HSE06 run on C dangling bond back-bonded to three Si atoms near the interface of SiO2 on the polar faces of 4H-SiC (model 3), 0.8 Å into the 4H-SiC from interface 2, the C face, (000-1), of 4H-SiC against SiO2, total charge +1, reaction: C-H → bare C + H in a nearby bond (remark: one path at one site in one model; the bonds that change differ from those named; this method missed its lab check) finished: energy of the transition state relative to the neutral passivated site alone and a hole at the valence edge of 4H-SiC = 3.15 eV, energy of the final state relative to the neutral passivated site alone and a hole at the valence edge of 4H-SiC = 2.31 eV